Calculations on rutile-type TiO₂ with 1 Y and 1 V substituted on the Ti sublattice per 16-formula-unit cell (most stable ordering identified (P1), optimized at zero stress, undistorted rutile axes labeled so that a ≤ b) with DFT-LDA (remark: the same calculation in PBEsol on the r2SCAN+rVV10 structure missed its lab check; the rutile cell can't hold a distortion that may lower it) yield an a-axis high-frequency permittivity ε∞ of 7.20, an ε^∞_bb of 7.20 and a high-frequency dielectric constant along c of 8.42. With LAK with a full core hole on r²SCAN geometries, we obtain for an O atom (neighbours Ga at 1.80 Å (which has 4 O), Ga at 1.85 Å (4 O), In at 2.31 Å (6 O)) in In-Ga-Zn oxide (amorphous, 1:4:1 metal atomic ratio) (quenched, defect-free, sample ID 6, 1 eV broadening applied, energy calibrant: measured ZnO peak) (remark: not checked against measurements; a learned potential made the glass) a maximum cross-section σ_max of the 1st of 3 O K-edge absorption peaks of 0.96 Mb, an O K-edge absorption cross section at the 2nd of 3 peaks of 0.79 Mb and an O K-edge XANES peak cross-section (peak 3 of 3) of 0.52 Mb. Calculations on the gas-phase DEA channel ScCl₃(PH₃) + e⁻ → ScCl₂(PH₃)⁻ (as loosely bound fragments) + Cl with CCSD(T)//ωB97X-D3(BJ) (remark: not checked against measurements; spin-contaminated) yield a minimum energy thermochemically required for the reaction at 0 K of 4.58 eV. With r2SCAN meta-GGA, we obtain for Cu at the N position in TaN in No. 189 (remark: not checked against measurements; may not be converged with the cell's size) a defect formation energy of dissolved Cu, chemical potentials set by bulk Cu and N₂ of 7.47 eV. With LC-ωPBE, we obtain for a Si dangling bond (backed by two Si and one Ge, a centre of the Pb family) near the interface of SiO₂ on Si₀.₅Ge₀.₅(001) strained to the silicon lattice (0.9 Å into the Si0.5Ge0.5 from interface 1, total charge 0, reaction: Si• + NH3 → Si-NH2 + H) (remark: one path at one site in one model; the bonds that change differ from those named; the released atom ends up bonded, not free; may include a change elsewhere in the stack; the products have a lower arrangement; not checked against measurements) a ΔEFS vs. DB⁰ + NH₃(g) of 0.09 eV. With r²SCAN+rVV10, we obtain for the reaction Si-O + NH3 → Si-NH2 + H-O of one molecule with one Si-O bond in vitreous HfSiO₄ (one 1.6 Å bond in a 130° Si–O–Si bridge, selected for low TS energy, attacked Si center bearing 4 O, leaving O shared by 2 Si, evaluated prior to the molecule's arrival) (remark: a learned potential made the glass) a partial charge of the attacked silicon from Bader analysis of 3.25 e and a Bader charge q(O) of the leaving atom of -1.63 e. With HSE06 hybrid DFT, we obtain for Ge on La's site next to a vacancy of La in hexagonal La2O3 in P-3m1 (charge -1, spin 1/2, about C1 symmetry, nucleus: O with 5 La at 2.59 to 2.88 Å and 3 O at 2.66 to 2.97 Å, with the most spin) (remark: this charge is never the stable one) a principal component of A(¹⁷O) with the smallest absolute value of 77.4 MHz, a principal component of A(¹⁷O) with the second-largest magnitude of 77.9 MHz, a ¹⁷O HFC principal value Aii (greatest in magnitude) of -291 MHz and an A_iso^core(¹⁷O) of 106 MHz. With r2SCAN meta-GGA, we obtain for the 13 O atoms (those within 4 Å of the defect) at an O vacancy (charge +2; the missing O was bonded to 2 Ga and 1 Zn; nearest metals Ga at 2.0 Å, Ga at 2.3 Å, Zn at 2.5 Å, Ga at 3.1 Å and Ga at 3.4 Å) in amorphous gallium-zinc oxide (2:1 Ga:Zn) (remark: not checked against measurements; a learned potential made the glass; includes a lasting rearrangement of the glass; without the cell's charged background, about 0.2 eV higher per unit of positive charge) a mean initial-state chemical shift in O 1s binding energy with respect to the same sites in the defect-free host of 0.21 eV. With r²SCAN ΔSCF on HSE06 geometries, we obtain for an O atom (bonded to 1 Si at 1.60 Å and 1 Hf at 1.97 Å with an angle of 128°; 2.3 Å from the defect's centre; at the SiO2/HfO2 interface nearest the channel's upper face) at an O vacancy (charge 0; 0.1 Å into the amorphous SiO2 from the SiO2/HfO2 interface nearest the channel's upper face) in a stack of HfO₂ on SiO₂/Si(001) (remark: atoms' shifts narrowly missed their lab check; one small model of the interface; a final state kept from drawing electrons into an empty level) an O 1s CLS vs. the same atom with the defect absent of -0.31 eV. Calculations on Cl at the C position adjacent to Ga at the Si position in 4H-SiC (4H polytype, charge -1, spin 1/2, on the hexagonal site of C and the hexagonal site of Si, about C1 symmetry, nucleus: Si with 4 C at 1.88 to 1.89 Å and 1 Si at 2.64 Å, 2.64 Å from the atom with the most spin) with PBEsol on HSE06 geometries yield an atomic spin population (Voronoi partitioning) of 0.048 electrons. Calculations on gaseous NiF(iPr-amd) (name: (N,N'-diisopropylacetamidinato)fluoronickel) with ωB97M-V without VV10//ωB97X-D3(BJ) (remark: not checked against measurements) yield an orientationally averaged static electronic polarizability of 20.9 Å³. Calculations on the reaction CHCHCHCHCCHCH* → CHCHCHCHC* + C2H2* on Al/Cu-terminated η2-CuAl(001) (axes b < c < a) with harmonic transition-state theory on rev-vdW-DF2 (remark: this method missed its lab check on barriers; the surface itself rearranges; only an estimate, as no saddle converged) yield a log10(kf/s⁻¹) at 200 °C of -5.9, a log10(kf/s⁻¹) at 300 °C of -2.5, a log10(kf/s⁻¹) at 400 °C of -0.1 and a base-10 logarithm of the per-site reverse rate constant in s⁻¹ at 300 °C and unit coverages of 0.4. Calculations on an O atom (of a hydroxyl; neighbours Ga at 1.89 Å (which has 4 O), Zn at 2.10 Å (3 O), Zn at 2.44 Å (5 O); H at 0.995 Å; 1.0 Å from the defect) at an O vacancy holding two H (charge +2; as one H on metal and a hydroxyl; the missing O was bonded to 4 Zn; nearest metals Zn at 1.9 Å, Zn at 2.0 Å, Zn at 2.4 Å, Zn at 2.7 Å and Zn at 3.5 Å) in amorphous Ga-Zn oxide (Ga:Zn = 1:5) with r2SCAN meta-GGA (remark: not checked against measurements; a learned potential made the glass; without the cell's charged background, about 0.2 eV higher per unit of positive charge; with the core hole its sign may differ) yield an initial-state ΔBE(O 1s) vs. the O mean in the defect-free film of 0.94 eV and an O 1s binding energy shift in the initial-state approximation, relative to the same atom without the defect of 1.32 eV. With r²SCAN+rVV10, we obtain for the band of the antisymmetric C-H stretch of CH3 bonded to Si (6 modes per cell) at the reacting site after the step O-H* + SiMe3(NMe2) → O-SiMe3* + HNMe2 on Si₀.₅Ge₀.₅(100) with OH bonded to each dimer's Si and H bonded to its Ge, alternating from side to side along the dimer row (cell area 1.2 nm²) (remark: one random arrangement of the alloy; the product may have lower forms) a harmonic frequency ω of the band's lowest-frequency mode of 3075 cm-1, an upper end of the band's harmonic frequency range of 3105 cm-1, a vibrational wavenumber (harmonic, probing field normal to the surface) of 3080 cm-1 and an infrared absorption wavenumber (harmonic approx., in-plane field) of 3097 cm-1. With r2SCAN meta-GGA, we obtain for the neutral Al vacancy in AuAl₂ in No. 225 (chemical potentials bounded by the elemental phases or spontaneous vacancy formation, competing compounds not considered) (remark: not checked against measurements) a formation energy in the Au-rich limit of 1.18 eV and a formation energy in the Al-rich limit of 1.90 eV. With PBEsol on r²SCAN+rVV10 geometries, we obtain for an MFM capacitor of tetragonal (P4mm) PbZr₀.₅Ti₀.₅O₃ (001) with its TiN(001) top and bottom electrodes shorted (16 cation planes thick, ending in (Zr,Ti)O2 below and PbO above, ordered alloy, rock-salt TiN strained to fit the film, abrupt single-domain model, polarized toward the top interface) (remark: the same calculation in HSE06 missed its lab check; the electrode is strained by up to 5.5%; sensitive to spin; a band edge may be pinned at the Fermi level) a conduction-band offset from the electrode Fermi level (P away from the interface) of 0.25 eV, an electron Schottky barrier height with polarization pointing toward the interface of 0.26 eV, a hole injection barrier at the electrode from which the polarization points away of 2.14 eV and a hole Schottky barrier height with polarization pointing toward the interface of 2.14 eV. Calculations on an O atom (bonded to 4 In at 2.10 to 2.45 Å) in amorphous-phase In₂O₃ (non-defective cell, melt-quench realization 5) with r²SCAN with semicore states (remark: such values missed their lab check; a learned potential made the glass) yield an electric quadrupole coupling constant C_Q of the O-17 nucleus of -3.54 MHz. With BEEF-vdW on rev-vdW-DF2 geometries, we obtain for an ordered monolayer of the phosphonic acid C18H39O3P (R-PO(OH)2 → RPO3* + H2, R = octadecyl) on bare (0001)-oriented ruthenium surface (surface density 4.54 molecules per nm², 2 in each cell) (remark: this kind of calculation missed its lab check; such changes were mostly too negative) a Φ_coated − Φ_uncoated of -0.97 eV. Calculations on gaseous Mo(PMe3) (name: (trimethylphosphine)molybdenum) with binary-encounter-Bethe (BEB) theory on G0W0 levels//ωB97X-D3(BJ) (remark: not checked against measurements; a ground state's spin is unsure) yield a σ_ion (total, electron impact, 50 eV) of 21.7 Å², a σ_ion (total, electron impact, 70 eV) of 21.9 Å², a σ_ion (total, electron impact, 100 eV) of 20.5 Å², a σ_ion (total, electron impact, 200 eV) of 15.6 Å², a σ_ion (total, electron impact, 500 eV) of 8.89 Å² and a σ_ion (total, electron impact, 1000 eV) of 5.32 Å². With PBEsol on HSE06 geometries, we obtain for Ti at the Mg position adjacent to the O vacancy in MgO in No. 225 (charge -1, spin 3/2, about C4v symmetry, nucleus: Mg with 5 O at 2.12 to 2.13 Å, 3.92 Å from the atom with the most spin) (remark: not a gapped ground state in this method) a magnesium-25 quadrupole coupling constant eQV_zz/h of 1.36 MHz and an atomic spin population (Voronoi partitioning) of -0.026 electrons. Calculations on a Ti atom (bonded to 4 F, and to 2 O of the surface) of intact adsorbed TiF4 on (1̄11)-oriented monoclinic HfO₂ after surface hydroxylation (2.3 × 10¹⁴ terminal and 2.3 × 10¹⁴ bridging OH groups/cm²) (surface coverage 0.76 nm⁻²) with PBEsol ΔSCF on r²SCAN+rVV10 geometries (remark: not checked against measurements; less sure, as electrons probably drifted into a level that the hole pulls down; less sure for a transition metal in a compound) yield a Ti 2p3/2 binding energy shift relative to Ti bonded to 4 F in gas-phase TiF₄ of -3.18 eV. Calculations on the band of the bend of OH bonded to Ga (one mode per cell) at the reacting site after the step O-H* + O-AlCl2* → (O)2AlCl* + HCl (earlier: AlCl3 monomer binds at O-H and loses Cl as HCl) on OH-terminated amorphous InGaZnO₄ (6.9 OH nm⁻²) (cell area 1.2 nm²) with r²SCAN+rVV10 (remark: such values missed their lab check in r2SCAN+rVV10; one small patch, and a learned potential made the glass; other bonds also changed, which the equation doesn't show; the product may have lower forms) yield a harmonic frequency of 819 cm-1 and a harmonic frequency with H replaced by D of 606 cm-1. Calculations on the gas-phase dissociative electron attachment e⁻ + Ni(allyl)(hfac) → Ni(hfac) + allyl⁻ (hfac: hexafluoroacetylacetonato) with B2GP-PLYP-D3(BJ)//ωB97X-D3(BJ) (remark: not checked against measurements) yield a minimum energy thermochemically required for the reaction at 0 K of 1.94 eV. With ωB97X-D3(BJ), we obtain for the gas-phase proton-transfer reaction TaHCl₄ + H₂ → TaH₂Cl₃ + HCl a reaction entropy ΔSr (298 K, 1 bar) of 27.1 J/(mol K) and a reaction zero-point energy change ΔE_ZPE of 7.3 kJ mol⁻¹.